Calculated properties

| Compound | System | Method | Remark | Thermochemical threshold energy at 0 K [eV] |
|---|---|---|---|---|
| gas-phase reaction e + (AlH3)2 → AlH3 + AlH3⁻ (dissociative attachment) | - | B2GP-PLYP-D3(BJ)//ωB97X-D3(BJ) | not checked against measurements | 1.17 |
| gas-phase ion-pair formation e⁻ + Ru(allyl)(cod) → Ru(allyl)⁻ + cod⁺ + e⁻ | cod: 1,5-cyclooctadiene | B2GP-PLYP-D3(BJ)//ωB97X-D3(BJ) | not checked against measurements; a ground state's spin is unsure; lacks the spin-orbit correction | 11.51 |
| gas-phase dissociative ionization e⁻ + HfEt(NMe2)2 → Hf(NMe2)2 + C2H5⁺ + 2 e⁻ | - | r²SCAN-D4//ωB97X-D3(BJ) | not checked against measurements | 11.20 |
| gas-phase dissociative electron attachment e⁻ + BH2(OtBu) → BH2⁻ + OtBu | - | PBE0-D3(BJ)//ωB97X-D3(BJ) | not checked against measurements; a ground state's spin is unsure | 5.43 |
| the gas-phase dissociative electron attachment e⁻ + CF2ClI → CF2Cl + I⁻ | - | PBE0-D3(BJ)//ωB97X-D3(BJ) | not checked against measurements | -0.97 |
| the gas-phase ion-pair formation e⁻ + EtCOMe → CH3CO⁺ + C2H5⁻ + e⁻ | parent molecule: 2-butanone | ωB97M-V//ωB97X-D3(BJ) | not checked against measurements | 10.68 |
| electron-induced loss of a singly charged hydrogen cation from gas-phase SiHFCl leaving neutral SiFCl and 2 free electrons | - | PBE0-D3(BJ)//ωB97X-D3(BJ) | not checked against measurements | 15.59 |
| gas-phase DEA reaction TiH3(SH) + e⁻ → TiH2(SH) + H⁻ | - | PBE0-D3(BJ)//ωB97X-D3(BJ) | not checked against measurements | 1.60 |
| the gas-phase dissociative electron attachment e⁻ + NHiPr → NiPr⁻ + H | parent molecule: isopropylaminyl radical | ωB97M-V//ωB97X-D3(BJ) | not checked against measurements | 3.37 |
| gas-phase dissociative ionization e⁻ + ZnMe(OMe) → ZnMe⁺ + OCH3 + 2 e⁻ | - | r²SCAN-D4//ωB97X-D3(BJ) | not checked against measurements | 10.96 |
| the gas-phase dissociative electron attachment e⁻ + TeMe(NCO) → TeMe⁻ + NCO | - | r²SCAN-D4//ωB97X-D3(BJ) | not checked against measurements | 0.85 |
| reaction SiCl3Br(g) + e⁻ → SiCl2Br⁺(g) + Cl(g) + 2e⁻ | - | r²SCAN-D4//ωB97X-D3(BJ) | not checked against measurements | 12.35 |
| the gas-phase dissociative ionization e⁻ + CrO2Br → CrO2 + Br⁺ + 2 e⁻ | - | PBE0-D3(BJ)//ωB97X-D3(BJ) | not checked against measurements | 14.68 |
| non-resonant production of the fragment ion pair Sn⁺ + SH⁻ by electron impact on gaseous Sn(SH) | - | r²SCAN-D4//ωB97X-D3(BJ) | not checked against measurements | 8.09 |
| electron-induced loss of a singly charged chlorine cation from gas-phase In(SiCl3)Cl2 leaving neutral In(SiCl3)Cl and 2 free electrons | - | r²SCAN-D4//ωB97X-D3(BJ) | not checked against measurements | 16.77 |
| electron-induced loss of a singly charged fluorine cation from gas-phase CoF2(NH2) leaving neutral CoF(NH2) and 2 free electrons | - | PBE0-D3(BJ)//ωB97X-D3(BJ) | not checked against measurements | 20.85 |
| gas-phase dissociative electron attachment e⁻ + SiH3(iBu) → SiH2(iBu) + H⁻ | - | B2GP-PLYP-D3(BJ)//ωB97X-D3(BJ) | not checked against measurements | 3.32 |
| gas-phase dissociative ionization e⁻ + pyridazine → C4H3N2⁺ (SMILES [c]1ccnnc1) + H + 2 e⁻ | - | PBE0-D3(BJ)//ωB97X-D3(BJ) | - | 12.92 |
| gas-phase dissociative ionization e⁻ + Ti(C5Me5)(OMe) → Ti(C5Me5)⁺ + OCH3 + 2 e⁻ | - | r²SCAN-D4//ωB97X-D3(BJ) | not checked against measurements | 9.99 |
| gas-phase dissociative ionization e⁻ + GeH3(OiPr) → GeH2(OiPr) + H⁺ + 2 e⁻ | - | PBE0-D3(BJ)//ωB97X-D3(BJ) | not checked against measurements | 16.98 |
| gas-phase dissociative electron attachment e⁻ + SnH(NMe2)2 → SnH(NMe2) + NMe2⁻ | - | ωB97M-V//ωB97X-D3(BJ) | not checked against measurements | 0.50 |
| gas-phase dissociative electron attachment e⁻ + AlF3(SMe2) → AlF2(SMe2)⁻ (as loosely held pieces) + F | - | ωB97M-V//ωB97X-D3(BJ) | not checked against measurements | 5.51 |
| gas-phase dissociative ionization e⁻ + AlH2(OSiMe3) → AlH(OSiMe3)⁺ (rearranged) + H + 2 e⁻ | - | PBE0-D3(BJ)//ωB97X-D3(BJ) | not checked against measurements | 9.81 |
| gas-phase dissociative electron attachment e⁻ + GaMe(OH)2 → Ga(OH)2 + CH3⁻ | - | B2GP-PLYP-D3(BJ)//ωB97X-D3(BJ) | not checked against measurements | 3.25 |